DFT results

r2SCAN meta-GGA predicts that CaMgIn [P-62m, no. 189] has a D_calc of 3.62 g cm⁻³, a decomposition energy (negative if stable) of 6 meV atom⁻¹, a cohesive energy of 2.48 eV/atom and a DOS at the Fermi level of 0.62 per eV per atom.
r2SCAN meta-GGA gives Li2ZnGa3 [R-3m, no. 166] a D_calc of 4.74 g cm⁻³, a decomposition energy (negative if stable) of 89 meV atom⁻¹, a cohesive energy of 2.38 eV/atom and a DOS at the Fermi level of 0.27 per eV per atom.
r2SCAN meta-GGA predicts that Na2As2SeS3 [P1, no. 1] has a D_calc of 3.12 g cm⁻³ and a cohesive energy of 3.10 eV/atom.
r2SCAN+rVV10 gives BaPbBiSb [Pmmm, no. 47] a D_calc of 8.65 g cm⁻³, a decomposition energy (negative if stable) of 127 meV atom⁻¹, a cohesive energy of 3.22 eV/atom and a DOS at the Fermi level of 0.59 per eV per atom.
r2SCAN meta-GGA gives LiYSbAs [P4/nmm, no. 129] a D_calc of 5.54 g cm⁻³, a decomposition energy (negative if stable) of 127 meV atom⁻¹, a cohesive energy of 3.81 eV/atom and a DOS at the Fermi level of 0.07 per eV per atom.
DFT (PBEsol) gives ThHS [P4/nmm, no. 129] a D_calc of 9.22 g cm⁻³ and a DOS at the Fermi level of 0.54 per eV per atom.
r2SCAN+D4 predicts that ordered LiI0.4Br0.6 [Cmc21, no. 36] has a D_calc of 3.17 g cm⁻³ and a decomposition energy (negative if stable) of 7 meV atom⁻¹.
DFT (PBEsol) gives RhHg4 [Im-3m] a D_calc of 12.61 g cm⁻³ and a DOS at the Fermi level of 0.48 per eV per atom.
r2SCAN meta-GGA gives Au2SO4 [C222, no. 21] a D_calc of 7.80 g cm⁻³, a decomposition energy (negative if stable) of 104 meV atom⁻¹ and a cohesive energy of 3.71 eV/atom.
r2SCAN+rVV10 gives Na4Al3BS8 [P-4] a D_calc of 2.20 g cm⁻³ and a cohesive energy of 4.17 eV/atom.
r2SCAN meta-GGA gives CaSn3Te4 [Pm-3m, no. 221] a D_calc of 5.81 g cm⁻³, a decomposition energy (negative if stable) of 6 meV atom⁻¹ and a cohesive energy of 3.28 eV/atom.
r2SCAN+rVV10 gives PrPt6B2 [P6/mmm] a D_calc of 14.82 g cm⁻³, a decomposition energy (negative if stable) of -53 meV atom⁻¹ and a DOS at the Fermi level of 0.31 per eV per atom.
r2SCAN meta-GGA predicts that NaAsTe2 [R-3m, no. 166] has a D_calc of 5.11 g cm⁻³, a decomposition energy (negative if stable) of 51 meV atom⁻¹ and a cohesive energy of 2.53 eV/atom.
r2SCAN+rVV10 gives Cs2PdBr4Cl2 [I4/mmm, no. 139] a D_calc of 4.47 g cm⁻³, a decomposition energy (negative if stable) of 3 meV atom⁻¹ and a cohesive energy of 2.92 eV/atom.
DFT (PBEsol) predicts that TaH [P3121] has a D_calc of 15.05 g cm⁻³ and a DOS at the Fermi level of 0.27 per eV per atom. Measurements on TaH (phase not stated) find a density of 15.1 g/cm³ (298 K).
r2SCAN meta-GGA predicts that TlBa2TaO6 [I4/m, no. 87] has a D_calc of 8.40 g cm⁻³ and a cohesive energy of 5.79 eV/atom.
r2SCAN meta-GGA gives Sn2ClF3 [P213] a D_calc of 4.57 g cm⁻³, a decomposition energy (negative if stable) of -16 meV atom⁻¹ and a cohesive energy of 3.86 eV/atom.
r2SCAN+rVV10 gives K7Li6Be6(PF6)F24 [R3, no. 146] a D_calc of 1.98 g cm⁻³ and a cohesive energy of 4.66 eV/atom.
r2SCAN meta-GGA gives Sn3W8Se19 [P3, no. 143] a D_calc of 7.38 g cm⁻³, a decomposition energy (negative if stable) of 23 meV atom⁻¹ and a cohesive energy of 4.61 eV/atom.
r2SCAN+D4 predicts that Bi4Cd2O7I2 [P21, no. 4] has a D_calc of 7.65 g cm⁻³ and a decomposition energy (negative if stable) of 49 meV atom⁻¹.
r2SCAN+rVV10 predicts that RbMo2SbO8 [Cc, no. 9] has a D_calc of 5.19 g cm⁻³, a decomposition energy (negative if stable) of 14 meV atom⁻¹ and a cohesive energy of 5.25 eV/atom.
r2SCAN+rVV10 predicts that InS [R3m, no. 160] has a D_calc of 4.63 g cm⁻³ and a cohesive energy of 3.55 eV/atom. When InS (orthorhombic, Pnnm) is measured, the density is 5.2 g/cm³ (298 K).
r2SCAN meta-GGA predicts that AgSb2Se3I [P21/m, no. 11] has a D_calc of 5.77 g cm⁻³, a decomposition energy (negative if stable) of 27 meV atom⁻¹ and a cohesive energy of 2.67 eV/atom.
r2SCAN meta-GGA predicts that BaAg [Pm-3m, no. 221] has a D_calc of 6.00 g cm⁻³, a decomposition energy (negative if stable) of 39 meV atom⁻¹, a cohesive energy of 2.68 eV/atom and a DOS at the Fermi level of 0.94 per eV per atom. As measured, BaAg (FeB type, Pnma) has a density of 5.68 g/cm³ (X-ray diffraction).